* Si5C3Ge2 [P3m1], neutral Si antisite on the C site (site 1 of 3), 30-atom cell: AM05 density of states within about 0.4 eV of the Fermi level 0.222 states/eV per atom
* SrGa2 [P6/mmm], La substituting for Sr, 1 in 8: r²SCAN density of states within about 0.4 eV of the Fermi level 0.385 states/eV per atom
* ordered Sn0.5Ge0.5 [P-3m1]: rev-vdW-DF2 density of states within about 0.4 eV of the Fermi level 0.493 states/eV per atom
* Ge3C2S2 [P3]: GGA-PBEsol (remark: doubtful: the cell's symmetry or starting geometry may have kept it from a lower structure) density of states within about 0.4 eV of the Fermi level 0.193 states/eV per atom
* B20 NiSi [P213]: GGA-PBE (remark: doubtful: the average over energy may be far from the value at the Fermi level itself, and can even change the other way) density of states within about 0.4 eV of the Fermi level 0.380 states/eV per atom
* NbMoS4 [P-3m1], neutral S antisite on the Mo site, 36-atom cell: PBE+D3(BJ) (remark: doubtful) density of states within about 0.4 eV of the Fermi level 0.458 states/eV per atom
* ordered W0.5Mo0.5Te2, As substitutional on Te (site 4 of 4) in a sheet, 6.25% As: GGA-PBEsol density of states within about 0.4 eV of the Fermi level 0.311 states/eV per atom
* ordered Ba0.5Ca0.5Al2Ga2 [Cmmm]: GGA-PBE density of states within about 0.4 eV of the Fermi level 0.304 states/eV per atom
* ordered Ba0.5Sr0.5NbO3 [Cmmm]: GGA-PBE density of states within about 0.4 eV of the Fermi level 0.241 states/eV per atom
* Ag5CuSn2 [Pmm2], Ge substitutional on Sn (site 1 of 2), 12.5% Ge: GGA-PBEsol (remark: doubtful) density of states within about 0.4 eV of the Fermi level 0.275 states/eV per atom
* SrNiO2 [Cmcm], Fe substituting for Ni, 25% Fe: GGA-PBEsol density of states within about 0.4 eV of the Fermi level 0.366 states/eV per atom, spin polarisation near the Fermi level -23.11 %, net spin moment of the cell 3.977 μB, largest spin moment on one atom 2.349 μB
* PtCuAl3 [P3m1], neutral Al-on-Cu antisite, 30-atom cell: GGA-PBE density of states within about 0.4 eV of the Fermi level 0.254 states/eV per atom